Calculated properties

[GLLB-SC] orthorhombic SnPbSSe in Amm2, -3% uniaxial strain along [100], other dimensions held: electron effective mass m* = 0.22 m_0
[LAK] Pt4GeV in P-6m2, +1.2% biaxial strain in the (0001) plane: computed VBM–CBM gap = 0.00 eV